{"compound": "(0001) Au2Cu surface", "space_group": "No. 164", "system": "film thickness 20.1 Å", "method": "LDA", "work function Φ [eV]": 5.22}
{"compound": "In2SbBi", "space_group": "P4mm", "system": "sheet, 4 layers", "method": "PBE+D3(BJ)", "remark": "doubtful", "work function Φ [eV]": 4.17}
{"compound": "Cu3Sn", "system": "thin film exposing the (0001) face, ~9 Å thick, outermost Sn replaced by Ga", "method": "PW91", "work function Φ [eV]": 4.67}
{"compound": "(010) Mo2Nb surface", "space_group": "No. 69", "system": "film thickness 4.5 Å", "method": "r²SCAN", "work function Φ [eV]": 4.49}
{"compound": "In2SSe", "system": "substitutional antimony impurity at the selenium site (Sb_Se) in a sheet, doped with 11.1% antimony, biaxially strained in-plane by -1.2%", "method": "PBEsol", "remark": "doubtful", "work function Φ [eV]": 5.70}
{"compound": "(100) ε-Ag3Sn surface", "system": "film thickness 4.8 Å", "method": "LDA", "work function Φ [eV]": 4.75}
{"compound": "MoTe4W", "space_group": "No. 31", "system": "2D sheet, 1-layer-thick film", "method": "rev-vdW-DF2", "work function Φ [eV]": 4.66}
{"compound": "(100) MoTa surface", "space_group": "No. 65", "system": "film thickness 6.4 Å", "method": "PBE", "work function Φ [eV]": 3.87}
{"compound": "(110) CoMnPd2 surface", "space_group": "No. 47", "system": "film thickness 8.9 Å", "method": "PBE", "work function Φ [eV]": 4.72}
{"compound": "(001) Nb2W5 surface", "space_group": "No. 12", "system": "film thickness 15.7 Å", "method": "PBEsol", "work function Φ [eV]": 3.96}
{"compound": "(001) NaCl-type GdSb surface", "system": "film thickness 15.3 Å", "method": "LDA", "work function Φ [eV]": 4.32}
{"compound": "galena (PbS)", "space_group": "Fm-3m", "system": "(110) surface, 6.3 Å film", "lab value": "PbS (Fm-3m): work function 4.8 eV", "method": "PBE", "work function Φ [eV]": 4.04}
{"compound": "Mn2Fe2Co", "space_group": "C2/m", "system": "(100) surface, 11.5 Å film", "method": "PBEsol", "work function Φ [eV]": 4.16}
{"compound": "Pd", "space_group": "Fm-3m", "system": "(001) surface, 7.7 Å film", "lab value": "Pd (Fm-3m): work function 4.99 eV (value at 0 K, vacuum thermionic emission)", "method": "LDA+SOC", "work function Φ [eV]": 5.49}
{"compound": "(001) perovskite O3TiY surface", "system": "film thickness 10.4 Å", "method": "PBEsol", "work function Φ [eV]": 3.06}
{"compound": "(10-10) NiAs-type STi surface", "system": "film thickness 8.3 Å", "method": "LDA", "work function Φ [eV]": 4.21}
{"compound": "(11-20) AlCu surface", "space_group": "No. 187", "system": "film thickness 13.8 Å", "method": "r²SCAN", "work function Φ [eV]": 4.18}
{"compound": "BiSbSe3", "system": "neutral bismuth vacancy (V_Bi) in a sheet, supercell size: 35 atoms", "method": "r²SCAN", "remark": "doubtful", "work function Φ [eV]": 5.77}
{"compound": "(110) Si4TiZr surface", "space_group": "No. 22", "system": "film thickness 6.4 Å", "method": "LDA", "work function Φ [eV]": 4.21}
{"compound": "(110) HfPtSi surface", "space_group": "No. 62", "system": "film thickness 5.0 Å", "method": "PBE", "work function Φ [eV]": 4.51}
{"compound": "fluorite-type CoSi2", "space_group": "Fm-3m", "system": "(110) surface, 15.0 Å film", "lab value": "CoSi2 (Fm-3m): work function 4.4 eV", "method": "PW91", "work function Φ [eV]": 4.94}
{"compound": "(010) AgCuS2 surface", "space_group": "No. 14", "system": "film thickness 9.5 Å", "method": "PBEsol", "work function Φ [eV]": 5.56}
{"compound": "(110) CsCl-type CoHf surface", "system": "film thickness 6.7 Å", "method": "PBE", "work function Φ [eV]": 4.00}
{"compound": "(010) GaInSb2 surface", "space_group": "No. 8", "system": "film thickness 5.7 Å", "method": "LDA", "work function Φ [eV]": 4.59}